DFT results

1. Mo (Im-3m), free-standing 1.1 nm thick (100) film, 7 atomic layers: RPBE on rescaled r²SCAN geometries (remark: functionals differ widely on its moments) DOS at E_F 1.15 states/(eV atom)
2. hexagonal Ru (P63/mmc, No. 194), free-standing 0.86 nm diameter [10-10] nanowire, 20 atoms per period: DFT (r2SCAN) (remark: magnetic here, unlike the bulk, perhaps spuriously; functionals differ widely on its moments; a lower magnetic state may have been missed) DOS at E_F 0.816 states/(eV atom)
3. Rh (Fm-3m), randomly placed Al atoms on Rh sites, 2.9 per 100 lattice sites: LDA on PBEsol geometries DOS at E_F 1.2 states/(eV atom)
4. cubic Ir (Fm-3m, No. 225), free-standing 0.44 nm thick (111) film, thickness of 2 atomic planes: PBEsol on rescaled r²SCAN geometries DOS at E_F 1.43 states/(eV atom)
5. cubic NiSi2 (Fm-3m, No. 225), randomly placed Si vacancies, 4% of Si sites, equivalent to 2.9 per 100 total lattice sites: LDA on PBEsol geometries DOS at E_F 0.27 states/(eV atom)
6. cubic AlMo3 (Pm-3n, No. 223), free-standing 0.43 nm thick (100) film, 3-atomic-layer film, mixed Al–Mo termination at each surface: DFT (r2SCAN) (remark: magnetic here, unlike the bulk, perhaps spuriously; functionals differ widely on its moments) DOS at E_F 0.826 states/(eV atom)
7. hexagonal NbSi2 (P6222, No. 180), free-standing 0.65 nm diameter [0001] nanowire, 15 atoms/cell, cell formula Nb5Si10: RPBE on rescaled r²SCAN geometries (remark: partly reconstructed from the ideal cut) DOS at E_F 0.364 states/(eV atom)
8. tetragonal NbP (I41md, No. 109), free-standing 0.78 nm diameter [110] nanowire, 14 atoms/cell, cell formula Nb7P7: PBEsol on rescaled r²SCAN geometries DOS at E_F 0.613 states/(eV atom)
9. NiAl (Pm-3m), antisite disorder, long-range order parameter 0.75, where 1 is ordered and 0 random: r²SCAN on PBEsol geometries DOS at E_F 0.40 states/(eV atom), per-atom energy increase over the pristine crystal 0.140 eV atom⁻¹
10. cubic AlIr (Pm-3m, No. 221), free-standing 1.06 nm thick (110) film, slab of 5 atomic layers, ordered H adlayer (7.9 atoms/nm²) on the top surface: RPBE on rescaled r²SCAN geometries density of states at the Fermi energy per conductor atom 0.255 states/(eV atom)
11. orthorhombic ZrSi (Cmcm, No. 63), randomly placed Zr vacancies, 12% of Zr sites, equivalent to 6.2 per 100 total lattice sites: r²SCAN on PBEsol geometries DOS at E_F 0.40 states/(eV atom)
12. RhAl (Pm-3m), randomly placed Al vacancies, 2.8 per 100 lattice sites, or 6% of the Al sites: LDA on PBEsol geometries DOS at E_F 0.15 states/(eV atom)
13. cubic Al2Au (Fm-3m, No. 225), antisite disorder, LRO parameter 0.74, ordered = 1, random = 0: LDA on PBEsol geometries DOS at E_F 0.31 states/(eV atom), per-atom energy increase over the pristine crystal 0.143 eV atom⁻¹
14. cubic CoSi2 (Fm-3m, No. 225), free-standing 1.23 nm thick (111) film, 12 atomic planes, both surfaces ending in Si 0.77 Å above the adjacent Co plane as cut, ordered H overlayer adsorbed on the upper surface at a coverage of 8.2 atoms nm⁻²: DFT (r2SCAN) density of states at the Fermi energy per conductor atom 0.407 states/(eV atom)
15. NiSi (Pnma), randomly placed interstitial O atoms, 3.1 per 100 lattice sites: LDA on PBEsol geometries (remark: a cell changed shape, which a film might not allow) DOS at E_F 0.28 states/(eV atom)
16. cubic ScAl3 (Pm-3m, No. 221), free-standing 4.01 nm thick (111) film, thickness of 17 atomic planes: DFT (r2SCAN) DOS at E_F 0.329 states/(eV atom)